formula; symmetry; case; functional; calculated band gap [eV]
Cd5HgZn2S8; P3m1; -; HSE; 1.73
Nb4WMo3; P4/mmm; -; HSE; 0.00
CaWO4 (calcium tungsten oxide); I41/a; +2% strain applied along the [001] axis; HSE; 5.84
W4GeSi7; Pmm2; -; HSE; 0.00